DFT results

KFe$_{2}$PdCl$_{8}$ [No. 12] / r2SCAN+U+rVV10 / net magnetization 0.00 μB per atom
NpHf$_{2}$Se$_{6}$ [No. 12] / r2SCAN+rVV10 / net magnetization 0.00 μB per atom
VCoP [P21/m] / r2SCAN meta-GGA / net magnetization 0.00 μB per atom
Zn$_{2}$Mn$_{3}$O$_{8}$ [No. 12] / r2SCAN+U / net magnetization 0.69 μB per atom
Fe2Rh3Zn [P4/mmm] / r2SCAN meta-GGA / net magnetization 1.54 μB per atom
PuFeH$_{5}$ [No. 71] / r2SCAN meta-GGA / net magnetization 0.63 μB per atom
C14 TaFe$_{2}$ / r2SCAN meta-GGA / net magnetization 1.44 μB per atom
Sr$_{3}$La [No. 194] / r2SCAN meta-GGA / net magnetization 0.28 μB per atom
La$_{2}$TiZnAs$_{2}$O$_{2}$ [No. 115] / r2SCAN meta-GGA / net magnetization 0.00 μB per atom
Ba2Cu2Ga [R-3m] / r2SCAN+rVV10 / net magnetization 0.08 μB per atom
RbTi2OSe2 [P4/mmm] / r2SCAN meta-GGA / net magnetization 0.00 μB per atom
CoNi$_{5}$Pt$_{2}$ [No. 139] / r2SCAN meta-GGA / net magnetization 0.79 μB per atom
Ba$_{5}$InTe$_{6}$ [No. 12] / r2SCAN+rVV10 / net magnetization 0.00 μB per atom
Mn3Pd4Sn [I4/mmm] / r2SCAN meta-GGA / net magnetization 0.57 μB per atom
Li$_{2}$PuF$_{8}$ [No. 139] / r2SCAN+U / net magnetization 0.18 μB per atom
Sc$_{4}$SiSb [No. 15] / r2SCAN meta-GGA / net magnetization 0.43 μB per atom
FrAm(SO4)2 [P-1] / r2SCAN meta-GGA / net magnetization 0.50 μB per atom
Ag$_{6}$GeF$_{12}$ [No. 148] / r2SCAN meta-GGA / net magnetization 0.11 μB per atom
Rb$_{2}$MoBr$_{2}$F$_{4}$ [No. 139] / r2SCAN+U+rVV10 / net magnetization 0.22 μB per atom
Ce$_{2}$VCdAs$_{2}$O$_{2}$ [No. 115] / r2SCAN meta-GGA / net magnetization 0.62 μB per atom
CuMn$_{3}$O$_{8}$ [No. 166] / r2SCAN+U+rVV10 / net magnetization 0.67 μB per atom
Li2CaLaF8 [I-4] / r2SCAN meta-GGA / net magnetization 0.08 μB per atom
TlPbNpBr$_{6}$ [No. 9] / r2SCAN+rVV10 / net magnetization 0.00 μB per atom
FeNi$_{4}$Al [No. 12] / r2SCAN meta-GGA / net magnetization 0.00 μB per atom
BaMnUO$_{6}$ [No. 149] / r2SCAN+U / net magnetization 0.33 μB per atom
cobalt ultraphosphate [No. 14] / r2SCAN+U / net magnetization 0.00 μB per atom
Sr2Mn12P7 [P-6] / r2SCAN meta-GGA / net magnetization 0.10 μB per atom
Cd$_{2}$MnS$_{3}$ [No. 8] / r2SCAN meta-GGA / net magnetization 0.00 μB per atom
RaLa$_{2}$CoS$_{5}$ [No. 140] / r2SCAN meta-GGA / net magnetization 0.00 μB per atom
V$_{2}$Te$_{3}$Se [No. 12] / r2SCAN+rVV10 / net magnetization 0.45 μB per atom
Ni$_{9}$Ga$_{2}$Ge [No. 123] / r2SCAN meta-GGA / net magnetization 0.19 μB per atom
ZrVI$_{6}$ [No. 162] / r2SCAN+U+rVV10 / net magnetization 0.00 μB per atom